{"formula": "a-SiO2 slab with 4.1 surface OH per nm²", "case": "reaction O-H* + Hf(NMe2)4 → O-Hf(NMe2)3* + HNMe2 (Hf(NMe2)4 = tetrakis(dimethylamido)hafnium) at a full inhibitor layer of CF3COOH (bound by CF3COOH + OH* → C2O2F3* + H2O; 3.4 per nm²), less one molecule per cell,, supercell area 1.45 nm², p_gas = 10 Pa", "xc": "transition-state theory on rev-vdW-DF2//r2SCAN+rVV10", "remark": "not checked against measurements; from a constrained structure, not a true saddle; one patch of a glass that a learned potential made; the slab has a lower form; with estimated vibrations", "log10 of the rate constant of the reaction from the adsorbed state in s⁻¹ (250 °C)": 4.9}